First-principles data

At the MACE-MPA-0 (machine-learned potential) level, Ta2VN3 in P-6 shows a shear modulus (VRH average) of 68.28 GPa, an E_Hill of 187.4 GPa, an elastic constant C11 of 330.2 GPa, an elastic constant C12 of 248.1 GPa, an elastic constant C13 of 150.3 GPa and an elastic constant C33 of 437.9 GPa.
At the r2SCAN level, CaCN2 in R-3m (under 8 GPa) shows a m_e* of 0.74 m_e.
According to PBEsol, MoAg in P4/nmm has a volume per atom of 16 Å³ per atom.
At the PBE level, delta-HAlO2 in Pmn21 (-1.5% equibiaxial strain in (001)) shows a strain energy E_s of 4.135 meV per atom and a mean in-plane stress σ_∥ (positive = tensile) of -6.334 GPa.